Computed values

When the aqueous equilibrium [Ba(NO3)(H2O)8]⁺ ⇌ [Ba(NO3)(OH)(H2O)7] + H⁺ (ligand, in any protonation state: nitrate) is calculated with r²SCAN-D4/SMD//B3LYP-D4 with no outer waters and a literature proton hydration energy (remark: the same calculation in ωB97M-V/SMD missed its lab check; the method's mean absolute error on like measurements is 4.0 log units), the negative base-10 logarithm of the acid dissociation constant at 25 °C is 16.7.

When the reaction Te(C2H5)2(g) → TeC2H5* + C2H5* (dissociative adsorption; TeC2H5 goes to the In atom and C2H5 to the P atom) at two bonded surface atoms (bare In and bare P) on clean (110) surface of InP (1.47 nm² surface cell) is calculated with r²SCAN+rVV10 (remark: this method missed its lab check on barriers), the E_act (adsorbed reactants → TS) is 1.91 eV, the ΔE‡ relative to separated reactants is 0.46 eV and the barrier ΔE‡ to the back reaction is 2.26 eV.

When an O atom (bonded to 4 In; 2.92 Å from the defect) at an O vacancy holding two H (charge +2; as one H on metal and a hydroxyl; the missing O was bonded to 2 In and 2 Ga; nearest metals Ga at 1.8 Å, Ga at 1.9 Å, In at 2.7 Å, In at 3.2 Å and Ga at 3.5 Å) in In-Ga-O in the amorphous phase (In:Ga at. ratio 2:1) is calculated with r2SCAN (remark: such values missed their lab check; a learned potential made the glass; includes a lasting rearrangement of the glass), the ¹⁷O C_Q is 4.40 MHz and the EFG asymmetry parameter η is 0.23.

When H interstitial in the interfacial region of amorphous Al2O3 on the (-201) surface of β-Ga2O3 (0.2 Å into the β-Ga2O3 from interface 1, bonded to 1 O at charge +1, bonded to 3 Al at charge -1) is calculated with TASK (remark: one site in one model; a metastable level in HSE06; the same calculation in HSE06 missed its lab check), the thermodynamic transition level ε(0/-1) relative to the β-Ga2O3 VBM is 2.04 eV.

When the gas-phase ligand exchange MoO2(CH3)Br + Al(CH3)3 → MoO2(CH3)2 + Al(CH3)2Br is calculated with ωB97X-D3(BJ), the bond length r(Mo–Br) (reactant 1, reacting bond) is 2.40 Å, the BO_Mayer(Mo–Br) of the reacting bond in reactant 1 is 1.00, the Hirshfeld atomic charge on molybdenum in reactant 1 is 0.86 e, the length of the reacting Al–C bond in the second reactant is 1.96 Å, the MBO of the reacting Al–C bond in reactant 2 is 1.05 and the net atomic charge of Al in the second reactant from Hirshfeld analysis is 0.59 e.

We ran r2SCAN on a Si vacancy with added 4 H near the interface of SiO2 on 4H-SiC(11-20) (2.3 Å deep in the 4H-SiC, measured from interface 1) (remark: one site in one model; not checked against measurements) and found that its binding energy (positive if bound) relative to 4 free H atoms (Fermi level at the CBM of 4H-SiC) is 13.89 eV.

We ran r2SCAN on vacancy-assisted Rh migration in niobium trialuminide (NbAl3) (I4/mmm, #139) (occupying the Al lattice site, associated with a missing Al atom) and found that its Q_Bader(Rh), lowest-energy state is -2.57 e, its Rh magnetic moment in the lowest-energy configuration is 0 μ_B, its defect relaxation volume in the ground state is -1.9 Å^3, its nearest rhodium-aluminum separation in the lowest-energy state is 2.62 Å and its nearest rhodium-niobium separation in the lowest-energy state is 2.90 Å.

When the reaction H2 → H* + H* (dissociative adsorption) on GaAs(110) surface without adsorbates (surface cell area 1.35 nm²) is calculated with transition-state theory on ωB97M-V//r²SCAN+rVV10 (remark: r2SCAN+rVV10 missed its lab check on barriers), the log rate (base 10, s⁻¹ per free site) with the gas at 1 Torr as the initial state, at 100 °C is -14.9, the log rate (base 10, s⁻¹ per free site) with the gas at 1 Torr as the initial state, at 200 °C is -10.9, the log rate (base 10, s⁻¹ per free site) with the gas at 1 Torr as the initial state, at 300 °C is -8.4 and the log rate (base 10, s⁻¹ per free site) with the gas at 1 Torr as the initial state, at 400 °C is -6.5.

When the reaction Al(dmap)* → Al* + dmap* on Al-terminated NiAl(100) (dmap: 1-dimethylamino-2-propoxide) is calculated with harmonic transition-state theory on rev-vdW-DF2 (remark: this method missed its lab check on barriers; DFT didn't follow the whole path), the log10 of the forward rate coefficient in s⁻¹ at 200 °C is 2.4, the log10 of the forward rate coefficient in s⁻¹ at 300 °C is 4.2, the log10 of the forward rate coefficient in s⁻¹ at 400 °C is 5.5 and the log10(k_rev/s⁻¹) at 300 °C, per site at unit coverages is 1.7.

When C on Se's site beside C on Se's site across the layer in free-standing monolayer 2H-WSe2 is calculated with r²SCAN+rVV10, the thermodynamically stable charge state with the Fermi level at mid-gap is -1 e.

We ran r²SCAN+rVV10 on the band of the bend of GeH bonded to three Ge (2 modes per cell) beside the reacting site before the step SiH3CH3(g) → SiH2CH3* + H* (at two bonded surface atoms (bare Ge and bare Ge)) on otherwise H-terminated Ge(110) (1.4 nm² supercell) and found that its intensity-weighted mean harmonic frequency is 579 cm⁻¹ and its harmonic wavenumber after deuteration (H → D) is 413 cm⁻¹.

When tantalum trialuminide (TaAl3) (I4/mmm, #139) (D022, uniaxial [001] tension under a fixed hydrostatic tension of 2 GPa, all other stress components relaxed, stress and strain taken as increments from the hydrostatic state) is calculated with PBEsol (remark: past the first instability in r2SCAN), the tensile stress (true) at 15% extension is 25.9 GPa, the tensile stress (true) at 17.5% extension is 27.6 GPa, the tensile stress (true) at 20% extension is 28.7 GPa, the tensile stress (true) at 22.5% extension is 29.3 GPa, the tensile stress (true) at 25% extension is 29.3 GPa and the tensile stress (true) at 27.5% extension is 29.0 GPa.